Calculations on GaAsO₃ (space group P-31c) with r2SCAN+rVV10 yield a net magnetic moment μ of 0.00 Bohr magnetons per atom.

With r²SCAN, we obtain for LiScZr₂O₆ (space group Pmn2₁) a net magnetic moment μ of 0.00 Bohr magnetons per atom.

With r²SCAN, we obtain for BaSnSi3O9 (space group P-6c2) a net magnetic moment μ of 0.00 Bohr magnetons per atom.

Calculations on Cs₂CdGe (space group P-6m2) with r²SCAN yield a net magnetic moment μ of 0.14 Bohr magnetons per atom.

With r2SCAN+U, we obtain for Mn₂(SO₄)₃ (space group P2₁/c) (remark: the magnetic order is undecided) a net magnetic moment μ of 0.47 Bohr magnetons per atom.

With GGA-PBE, we obtain for MgTiH₆ (space group R-3m) a net magnetic moment μ of 0.00 Bohr magnetons per atom.

Calculations on Co2Sc3F15 (space group Amm2) with r2SCAN+U yield a net magnetic moment μ of 0.00 Bohr magnetons per atom.

Calculations on Ag₂ZnTe₂ (space group P4₂/nmc) with r²SCAN yield a net magnetic moment μ of 0.00 Bohr magnetons per atom.

With r²SCAN, we obtain for KSrNbTcO6 (space group P4mm) a net magnetic moment μ of 0.00 Bohr magnetons per atom.

Calculations on V₂CN (space group R3m) with r²SCAN yield a net magnetic moment μ of 0.00 Bohr magnetons per atom.

With r²SCAN, we obtain for CsIrS₂ (space group R3m) a net magnetic moment μ of 0.00 Bohr magnetons per atom.

With r2SCAN+rVV10, we obtain for Tl₂Cu₂HfSe₄ (space group C2/m) a net magnetic moment μ of 0.00 Bohr magnetons per atom.

Calculations on MgCdPN₃ (space group Cc) with HSEsol yield a net magnetic moment μ of 0.00 Bohr magnetons per atom.

Calculations on K₂HgSnAs₂ (space group Ibam) with HSEsol yield a net magnetic moment μ of 0.00 Bohr magnetons per atom.

With HSE, we obtain for alpha-LaB₃O₆ a net magnetic moment μ of 0.00 Bohr magnetons per atom.

Calculations on SmIrIn (space group P-62m) with r²SCAN (remark: 4f moments left out) yield a net magnetic moment μ of 0.00 Bohr magnetons per atom.

With r²SCAN, we obtain for K2ZrSiO5 (space group P63/mmc) a net magnetic moment μ of 0.00 Bohr magnetons per atom.

Calculations on BaGdMoO₄ (space group Cmcm) with r²SCAN yield a net magnetic moment μ of 0.00 Bohr magnetons per atom.

With r2SCAN+rVV10, we obtain for AcAlF₆ (space group P4/nmm) a net magnetic moment μ of 0.00 Bohr magnetons per atom.

Calculations on Li₂GaCrO₄ (space group P2/c) with r2SCAN+U yield a net magnetic moment μ of 0.00 Bohr magnetons per atom.

Calculations on Nd2RuOs3B4 (space group C2) with GGA-PBE (remark: 4f moments left out) yield a net magnetic moment μ of 0.00 Bohr magnetons per atom.

With r²SCAN, we obtain for Cs₂Fe₂O₃Se (space group R-3c) a net magnetic moment μ of 0.00 Bohr magnetons per atom.

Calculations on NaMo₂O₄ (space group P-1) with r2SCAN+U yield a net magnetic moment μ of 0.00 Bohr magnetons per atom.

With r²SCAN, we obtain for Li₃Y₂Ni₂Sb₃ (space group P3m1) a net magnetic moment μ of 0.00 Bohr magnetons per atom.